Simulation summary

scalar-relativistic r2SCAN gives an isolated pair of neutral Cu and Re atoms (lowest electronic state found, spin-unrestricted) a N↑ − N↓ at 1.5 Å separation of 4, a N↑ − N↓ at 1.6 Å separation of 4, a N↑ − N↓ at 1.8 Å separation of 6, a N↑ − N↓ at 2 Å separation of 6 and a N↑ − N↓ at 2.2 Å separation of 6.
transition-state theory on optB88-vdW//r2SCAN+rVV10 gives the reaction HfCp(NMe2)3 → C11H22HfN3* + H* (by C-H scission; HfCp(NMe2)3 = (cyclopentadienyl)tris(dimethylamido)hafnium) at a full inhibitor layer of pyridine (bound by pyridine → pyridine*; 2.5 per nm²) on Ru (0001), bare (1.57 nm² slab cell, gas phase at 10 Pa) (remark: not checked against measurements; a product has no bond to the surface, and might desorb; an unconfirmed saddle; assumes that the H is carried off; with estimated vibrations) a log10(net TOF / s⁻¹) at 150 °C, without competing reactions of -6.1, a log10(net TOF / s⁻¹) at 250 °C, without competing reactions of -6.3 and a log10(net TOF / s⁻¹) at 350 °C, without competing reactions of -6.4.
rev-vdW-DF2//r2SCAN+rVV10 predicts that the reaction O(surface) + 1/2 S2(g) → S(surface) + 1/2 O2(g) on rearranged form of bare monoclinic HfO2(001), after replacing 0.9 O per nm² by S (1.05 nm^2 surface supercell) (remark: not checked against measurements) has an integral reaction energy at this coverage, averaged from zero coverage of 1.37 eV.
HSE06 ΔSCF on r2SCAN geometries gives the B_Mg defect in magnesium monoxide (Fm-3m, #225) (charge +1, atom: O with 1 B at 1.41 Å and 4 Mg at 2.17 to 2.25 Å, 1.4 Å from the defect) (remark: such values missed their lab check) an O 1s binding energy shift with respect to the pristine bulk of 2.37 eV.
DFT-r2SCAN predicts that substitutional La on the Zr site in the TiN(001)/m-ZrO2(010)/TiN(001) MIM stack, O-rich by 5.5 per nm² (at interface 1, 2.8 Å from the electrode's outer plane, bonded to 7 O, 9.2×10¹³ per cm²) (remark: one site in one model; includes a wider rearrangement of the stack; not checked against measurements) has a defect formation energy with EF fixed at the electrode's Fermi level and bulk dhcp La and hcp Zr as reservoirs of 0.74 eV.
DFT-r2SCAN gives an In atom (bonded to 6 O; 3.57 Å from the defect) at an O vacancy (charge 0; the missing O was bonded to 2 In and 1 Ga; nearest metals Ga at 1.6 Å, In at 1.8 Å, In at 2.4 Å, Ga at 3.3 Å and Zn at 3.4 Å) in amorphous InGaZnO4 (cooled at 3 K/ps) (remark: not checked against measurements; a learned potential made the glass; with the core hole its sign may differ) an In 1s binding energy shift in the initial-state approximation, relative to the In mean in the pristine film of -0.10 eV and an In 1s binding energy shift in the initial-state approximation, relative to the same atom without the defect of 0.02 eV.
CCSD(T)//PBE0-D3(BJ) predicts that the gas-phase reaction (CH3)2NNH2 → N(CH3)2 + NH2 (remark: not checked against measurements) has an enthalpy of reaction at 298 K of 256.3 kJ mol⁻¹.
rev-vdW-DF2 gives the band of the antisymmetric Mo-F stretch of F bonded to Mo (mixed with the motion of the slab's own bonds; wag of NH2 bonded to Si; one mode per cell) at the reacting site after the step N-H* + MoF6 → N-MoF5* + HF on β-Si3N4(0001) with 6.0 NH2 and 6.0 NH per nm² (1.5 nm² cell) (remark: the product may have lower forms) a mean bond length ⟨r⟩ of the stretching bonds of 1.911 Å.
r2SCAN+rVV10 gives BH3 adsorbed on hydroxylated α-cristobalite SiO2(101) with 4.9 single Si–OH groups per nm² (non-dissociative adsorption, θ = 0.61 nm⁻²) (remark: this method missed its lab check) an adsorption energy referenced to half a gas-phase B2H6 molecule of 0.15 eV.
rev-vdW-DF2 predicts that the reaction Cu(hfac)* → Cu(CF3C(O)CC(CF3)O)* + H* on Al-terminated θ-CuAl2(001) (hfac: hexafluoroacetylacetonate) (remark: this method missed its lab check; the barrier may be too low, as DFT didn't follow the whole path) has an intrinsic activation energy of the surface step, from the adsorbed reactant of 2.15 eV.
scalar-relativistic r2SCAN predicts that an isolated neutral Na–In atom pair (lowest-energy electronic solution found) has a HOMO energy at 1.8 Å of -3.32 eV, a HOMO energy at 2 Å of -3.50 eV, a HOMO energy at 2.2 Å of -3.29 eV, a HOMO energy at 2.4 Å of -3.11 eV and a HOMO energy at 2.6 Å of -2.97 eV.
r2SCAN on r2SCAN+rVV10 geometries gives a Si atom (bonded to 2 F, and to 2 Si of the surface) of intact adsorbed SiF2 on adsorbate-free Si(100) with buckled Si-Si dimers in a p(2×2) arrangement (0.85 nm⁻² coverage) a ground-state q_Bader(Si) of 1.62 e, a q_Bader(Si) with the core hole (hole charge included) of 1.07 e and a gain in QTAIM electron population of the adsorbate due to the core hole (exaggerates the charge transfer) of 1.33.
rev-vdW-DF2 predicts that the decomposition of adsorbed Si(CH3)(OC(CH3)(CHC(CH3)(O))) to adsorbed SiOC(CH3)(CHC(CH3)(O)) and adsorbed CH3 on Mo(110) (remark: not checked against measurements) has a ΔEr (each adsorbed species calculated separately) of 0.22 eV.
DLPNO-CCSD(T)/CBS//B3LYP-D4 plus ωB97M-V/SMD solvation gives aqueous-phase oxidation of the silicon–hydrogen bond in Si(OH)F2-H by peroxyacetic acid (extra explicit H2O: 3, etchant: 1 mol/L, reaction type: multistep oxidation) (remark: this method missed its lab check; the change with temperature is unreliable) a decadic logarithm of the Eyring–Polanyi rate per bond in s⁻¹ at 80 °C with etchant at 1 mol dm⁻³ of -1.0.
ωB97M-V//ωB97X-D3(BJ) predicts that the gas-phase dissociative electron attachment e⁻ + GeH2(py) → GeH(py)⁻ + H (py: pyridine) (remark: not checked against measurements; spin-contaminated) has a thermodynamic energy threshold E_thr at 0 K of 2.24 eV.
B2GP-PLYP-D3(BJ)//ωB97X-D3(BJ) gives the gas-phase dissociative ionization e⁻ + SnMe3(CH2Ph) → SnMe3⁺ + CH2Ph + 2 e⁻ (remark: not checked against measurements; spin-contaminated) a thermodynamic energy threshold E_thr at 0 K of 8.99 eV.